Calculated properties

r2SCAN run on LaNiGe (space group I41md) finished: energy width ΔE of the hyperbolic window = 0.00 eV, average interband ε₂ between 800 and 2500 nm = 37
r2SCAN run on orthorhombic AlPdLa (space group Pnma, orthorhombic) finished: energy width ΔE of the hyperbolic window = 0.00 eV, average interband ε₂ between 800 and 2500 nm = 41
r2SCAN run on orthorhombic Tl₅Dy₃ (space group Cmcm, orthorhombic) finished: energy width ΔE of the hyperbolic window = 0.00 eV, average interband ε₂ between 800 and 2500 nm = 45
r2SCAN run on tetragonal ordered BaAu₂Sn₁.₅Ge₀.₅ (space group P4̄m2, tetragonal) finished: energy width ΔE of the hyperbolic window = 0.00 eV, average interband ε₂ between 800 and 2500 nm = 30
r2SCAN run on orthorhombic AlZn₂AgSr (space group Imm2, orthorhombic) finished: energy width ΔE of the hyperbolic window = 0.00 eV, average interband ε₂ between 800 and 2500 nm = 31
r2SCAN run on Pt5Sb2 (space group Cmcm) finished: energy width ΔE of the hyperbolic window = 0.00 eV, average interband ε₂ between 800 and 2500 nm = 45
r2SCAN run on tetragonal Zn₅Pt₄Rh (space group P4/mmm, tetragonal) finished: energy width ΔE of the hyperbolic window = 0.00 eV, average interband ε₂ between 800 and 2500 nm = 31
r2SCAN+rVV10 run on Cs2Sn2Sb2Te (space group C2/m) finished: energy width ΔE of the hyperbolic window = 0.18 eV, average interband ε₂ between 800 and 2500 nm = 7.7
r2SCAN run on Hf5S8 (space group R-3m) finished: energy width ΔE of the hyperbolic window = 0.00 eV, average interband ε₂ between 800 and 2500 nm = 9.8
r2SCAN run on orthorhombic Pd₅BaSi₂ (space group Immm, orthorhombic) finished: energy width ΔE of the hyperbolic window = 0.00 eV, average interband ε₂ between 800 and 2500 nm = 29
r2SCAN run on orthorhombic RhTi₃ (space group Immm, orthorhombic) finished: energy width ΔE of the hyperbolic window = 0.00 eV, average interband ε₂ between 800 and 2500 nm = 49
r2SCAN run on Sr2Au3Sb (space group Fmmm) finished: energy width ΔE of the hyperbolic window = 0.15 eV, average interband ε₂ between 800 and 2500 nm = 21